DFT results

r2SCANh predicts that Hg2Be4S3Se3 [P3m1] has a calculated E$_{g}$ of 2.0 eV.
DFT-HSE06 predicts that UBi2O6 [P-3m1] (+1% biaxial strain in the (0001) plane) has a calculated E$_{g}$ of 2.7 eV.